Computed values

According to r2SCAN, the (130) surface of V3BO (Cmcm) has a work function of 4.0 eV.